DFT results

- MgPd6Ag5 [Cmmm, no. 65]: r²SCAN+D3(BJ)-ATM N(E) within ~0.4 eV of EF 0.401 states/eV per atom
- Ba2SrPd4Sn3 [P-4m2, no. 115], neutral palladium monovacancy (site 2 of 3), 30-site supercell: DFT (r2SCAN) N(E) within ~0.4 eV of EF 0.584 states/eV per atom